First-principles data

| Formula | Space group | System | Method | Remark | Result |
|---|---|---|---|---|---|
| WMoTe4 | P-3m1 | As(Te) defect (site 3 of 4), 1 out of 24 | MACE-MPA-0 (machine-learned potential) | doubtful: it includes the strain energy of another functional's geometry | substitution energy 0.69 eV |
| Hf2ZrW3N6 | P-6 | W(Hf)⁰ defect (site 2 of 2), simulation box of 36 atoms | DFT-PBEsol | - | mean outward shift of the defect site's first shell of neighbours -0.046 Å; largest shift of a host atom 0.071 Å |
| gray tin (elemental tin) | - | (311) facet, H-terminated 11.8 Å slab | PW91 | - | electron affinity 4.50 eV |
| half-Heusler niobium iron antimonide | - | (110) facet, 12.6 Å slab | MACE-MPA-0+D3(BJ) (machine-learned potential) | - | surface energy 2.31 J/m² |